Rb2TcF6 (P-3m1) was studied in HSE06, where its calculated band gap equals 4.46 eV.
rhombohedral Li2PtI6 (R-3) was studied in HSE06, where its calculated least direct gap equals 2.10 eV.